Al8Mo3 in C2/m, C–vacancy defect pair (C_i–Va_Mo), vacancy on the 4i Mo site, in a hole beside the vacant site, cell with β = 101° | r2SCAN meta-GGA (remark: not checked against measurements) | defect formation energy relative to the lowest-energy C site at the Al-rich limit where a native defect becomes spontaneous 0.27 eV | defect formation energy relative to the lowest-energy C site at the Mo-rich limit where a native defect becomes spontaneous 3.04 eV | formation energy relative to the most stable C site, at the midpoint of the chemical potential range 1.66 eV